Calculated properties

1. Ga substituting for Si on the film side of the interface between Si and amorphous Ni$_{0.50}$Si$_{0.50}$ (sample 3, site 10, coordinated by 7 Ni and 2 Si): a tunnelling model on HSE06 with spin–orbit coupling log10 of the contact resistivity in Ω cm² -9.17
2. Sn for Si in the film (site 12, with 7 Ti and 1 Si as neighbours) at a contact of amorphous Ti0.62Si0.38 on Si, sample 2: PET-MAD (a learned potential, unrelaxed) segregation energy from the bulk -0.187 eV
3. atomic oxygen on a +1.5% strained Cu(111) surface: PET-MAD (a learned potential) O adsorption energy at 1/4 ML -2.78 eV, O adsorption energy from 1/4 to 1/2 ML -1.47 eV, O adsorption energy from 1/2 to 1 ML 0.266 eV, upright O vibration at 1/4 ML 458 cm⁻¹
4. B diffusion hop along the Si⁰–Ge–O path, with Ge substituting for Si³⁺, in Si(110)/SiO$_{2}$ interface model A (entry 1: Si–Si bond length 2.33 Å, Si–O–Si bond angle 125°): HSE06 (CP2K, on relaxed structures) energy change in the hop -1.07 eV, migration barrier 1.54 eV
5. O–Si(IV)–O pathway for silicon migration at the interface between (111) silicon and SiO$_{2}$ at a strain of -1.0% (model A, around site 28, 148° and 127° Si–O–Si angles): HSE06 hybrid DFT formation energy relative to the atom in crystalline Si 3.16 eV, migration barrier 1.90 eV
6. a (10-11) grain boundary in Ru with C in hole 1 and S for its roomy atom, in a 2-fold cell: PET-MAD (a learned potential) segregation energy per defect -0.213 eV, boundary energy 0.14 J/m², excess volume 0.821 Å
7. Al substituting for Si on the film side of the interface between Si and amorphous Ti$_{0.33}$Si$_{0.67}$ (sample 1, site 3, coordinated by 5 Ti and 2 Si): r2SCAN meta-GGA volume added by the dopant -0.00473 Å³, energy left once the dopant is taken out 0.0011 eV, volume change left once the dopant is taken out, in size 0.30 Å³
8. Σ27(552) grain boundary in Mo (structure 2) with O at interstitial site 1: PET-MAD (a learned potential) segregation energy per defect -2.48 eV, boundary energy 1.01 J/m², excess volume 0.373 Å
9. C substituting for Si on the film side of the interface between Si and amorphous Ni$_{0.50}$Si$_{0.50}$ (sample 3, site 2, coordinated by 3 Ni and 2 Si): r2SCAN meta-GGA volume added by the dopant -6.41 Å³, energy left once the dopant is taken out 0.00095 eV, volume change left once the dopant is taken out, in size 0.37 Å³
10. C hopping along Si⁰-Si¹⁺-O at a Si(111)/SiO2 interface, model A (entry 40: Si-Si 2.33 Å, Si-O-Si 140°): PET-MAD (a learned potential) energy change in the hop 2.12 eV, migration barrier 2.38 eV
11. a Σ5(310) grain boundary in Mo with C in hole 1 and C in hole 2 and O for its tight atom: r²SCAN (CP2K, on a learned potential's structure) specific resistance 1.540 fΩ m²
12. a (10-13) grain boundary in Ru, second form, with S in hole 1: PET-MAD (a learned potential) segregation energy per defect 0.182 eV, excess volume 0.652 Å
13. a-Pt$_{0.50}$Si$_{0.50}$/Si interface model 3 with As_Si in plane 4 (site 1, 4 Si in the first shell): r2SCAN meta-GGA volume added by the dopant 2.75 Å³, energy left once the dopant is taken out 0.00091 eV, volume change left once the dopant is taken out, in size 0.075 Å³
14. O$_{ads}$ on Pt(111) covered with one monolayer of Zn (strain = -4.5%): PET-MAD (a learned potential) O adsorption energy at 1/4 ML -3.07 eV, O adsorption energy from 1/4 to 1/2 ML -2.48 eV, O adsorption energy from 1/2 to 1 ML -0.0805 eV, upright O vibration at 1/4 ML 414 cm⁻¹
15. O on Ir(111) exposed to 30 L O$_{2}$ at 300 K: PET-MAD (a learned potential) adsorption energy of the last O atoms -2.13 eV, mean O adsorption energy -2.44 eV
16. atomic oxygen on a +2% strained Hf(0001) surface: PET-MAD (a learned potential) O adsorption energy at 1/4 ML -7.48 eV, O adsorption energy from 1/4 to 1/2 ML -7.05 eV, O adsorption energy from 1/2 to 1 ML -6.55 eV, upright O vibration at 1/4 ML 462 cm⁻¹